Calculated properties

- PtSiS (space group Pca2_1, orthorhombic): r2SCAN-L volume 16.6 Å³/atom
- Na2ScSbTe4 (space group P2/m, monoclinic): r²SCAN mean electron mass 0.21 m_e